Calculated properties

Si, Zn_{Si}–B_{Si} complex, charge 0, spin 1/2, about Cs symmetry, nucleus: Si with 3 Si at 2.32 to 2.36 Å and 1 Zn at 2.42 Å, with the most spin, mean of 2 alike / HSE06 (remark: the ground state is unsure; probably depends on the cell's size; the isotropic part lacks core polarization) / isotropic ²⁹Si hyperfine coupling a: -53.1 MHz / axial ²⁹Si hyperfine coupling b (A∥ = a + 2b): -22.8 MHz